DFT results

Na₃SI (space group Pm3̄m) (starting from the Pm-3m structure) was studied in DFT-HSE06, where its computed band-gap energy equals 3.47 eV.